Calculated properties

Zr2CN (C2/m) | LDA (VWN) (remark: doubtful: it includes the strain energy of another functional's geometry) | total-energy difference E − E(ordered C2/m): 1.609 meV/atom
CaMg2As2 (P-3m1) | SCAN | computed direct band gap: 2.299 eV
Cd2Zn3S3Se2 (R3m), +1.5% [0001] uniaxial strain | r2SCAN meta-GGA | unit-cell parameter a: 4.001 angstrom | c-axis lattice parameter: 50.35 angstrom | mass density: 4.818 g cm⁻³ | mean NN distance: 2.399 angstrom | shortest Cd nearest-neighbour distance: 2.521 angstrom | maximum distance from Cd to its first-shell neighbors: 2.659 angstrom
silicon(IV) oxide (SiO2) (I4_1/amd) | DFT-LDA | directionally averaged hole effective mass (harmonic mean): 2.432 m₀
2H-SiC (P63mc) | DFT (PBE) | effective mass of electrons: 0.36 m₀; vs experiment: SiC (phase not stated): electron mass 0.6 m_e
ordered SnS1.25Se0.75 (Cm) | PET-OMAD-S (machine-learned potential) | modulus of rigidity (Hill average): 25.14 GPa | E_Hill: 61.77 GPa
ordered Ga0.5Al0.5P (P-4m2) | PET-OMAD-S (machine-learned potential) | bulk elastic modulus: 81 GPa
Ga3P2As (I-4m2) | DFT (PBE) | mean atomic volume: 22.2 Å3/atom
In3AlP3As (Aem2), -0.5% [010] uniaxial strain | DFT (PBEsol) | directionally averaged hole effective mass (harmonic mean): 0.163 m₀ | strain energy Es: 0.221 meV/atom | uniaxial normal stress (compression negative): -0.465 GPa
Cu2FeSe3 (P-6m2) | MACE-MPA-0 (machine-learned potential) (remark: not the ground state) | mean atomic volume: 20.5 Å3/atom
TiNiSi4 (F222), pressure: 20 GPa | TPSS | D(E) averaged from about 0.2 eV below to about 0.2 eV above EF: 0.527 states/eV per atom
SbNi2AlO6 (R3), (0001) in-plane biaxial strain of +2%, no out-of-plane cell relaxation | DFT (PBE) | mean NN distance: 1.996 angstrom | shortest O nearest-neighbour distance: 1.926 angstrom | maximum distance from O to its first-shell neighbors: 2.133 angstrom